Simulation summary

| Formula | Space group | Case | Method | Remark | Surface energy [J m-2] |
|---|---|---|---|---|---|
| RhAgTe<sub>4</sub> | P2/m, No. 10 | (100) surface, 10.2 Å thick film | r2SCAN | - | 0.30 |
| Sc<sub>5</sub>SnTe<sub>5</sub> | C2/m, No. 12 | (010) surface, 8.7 Å thick film | HSE06 | doubtful: it includes the strain energy of another functional's geometry | 0.42 |
| ScAuAg | P4/nmm, No. 129 | (100) surface, 3.5 Å thick film | PBEsol | - | 1.54 |
| Ti<sub>2</sub>VSn | P4/mmm, No. 123 | (110) surface, 7.0 Å thick film | PBEsol | - | 1.76 |
| ZrNiAuAl | P-3m1, No. 164 | (10-10) surface, 14.7 Å thick film | PBEsol | - | 2.25 |
| Cs<sub>2</sub>NaFeCl<sub>6</sub> double perovskite | Fm-3m, No. 225 | (110) surface, 14.5 Å thick film | mBEEF | doubtful: it includes the strain energy of another functional's geometry | 0.24 |
| AgAs2 | P21/c | (100) surface, 11.7 Å film | HISS+SOC | doubtful: it includes the strain energy of another functional's geometry | 0.21 |
| FeNb<sub>2</sub>O<sub>6</sub> | C2/m, No. 12 | (001) surface, 17.9 Å thick film | PBEsol | - | 0.98 |
| MnO<sub>2</sub> | Fd-3m, No. 227 | (001) surface, 6.0 Å thick film | PBEsol | not the ground state | 1.13 |
| CaRh<sub>2</sub>Al<sub>2</sub> | P4/mbm, No. 127 | (100) surface, 3.7 Å thick film | WC | doubtful: it includes the strain energy of another functional's geometry | 2.15 |
| La<sub>2</sub>PtSe | R-3m, No. 166 | (11-20) surface, 12.4 Å thick film | PET-OMAD-S (machine-learned potential) | - | 0.85 |
| Cu<sub>2</sub>TeSe<sub>3</sub> | Cc, No. 9 | (010) surface, 5.7 Å thick film | TM | doubtful: it includes the strain energy of another functional's geometry | 0.29 |
| TiMoAlC | P6<sub>3</sub>mc, No. 186 | (11-20) surface, 4.5 Å thick film | HISS | doubtful: it includes the strain energy of another functional's geometry | 2.76 |
| Sc<sub>2</sub>AuGa<sub>3</sub> | P3m1, No. 156 | (11-20) surface, 10.8 Å thick film | PBEsol | - | 1.52 |
| MgCd<sub>4</sub>Se<sub>5</sub> | I-4, No. 82 | (100) surface, 14.4 Å thick film | PBEsol | - | 0.65 |
| PdSn | P6<sub>3</sub>/mmc, No. 194 | (10-10) surface, 7.1 Å thick film | r2SCAN+rVV10 | - | 1.19 |